bare NiAl(110) against amorphous SiO<sub>2</sub> terminated by 4.1 OH per nm², initial uptake of MoOCl4 with no inhibitor, P<sub>prec</sub> = 10 Pa by transition-state theory on optB88-vdW//r2SCAN+rVV10 (no better than guessing on published processes) (remark: r2SCAN+rVV10 missed its lab check on sticking probabilities; first steps on ideal surfaces, not a film's selectivity; one patch of a glass that a learned potential made; the slab has a lower form; this approach missed its lab check on selectivity; uptake on NiAl(110) may be too high) => log10 of the uptake rate on NiAl(110) over that on SiO<sub>2</sub> at 250 °C 1.1, log10 of the uptake rate on NiAl(110) over that on SiO<sub>2</sub> at 400 °C 1.9, log10 of the uptake rate on NiAl(110) over that on SiO<sub>2</sub> at 550 °C 2.4